* Ca2MoSeO8 (space group #82), 1 + 1 superlattice: r²SCAN ΔHf -2.3 eV/atom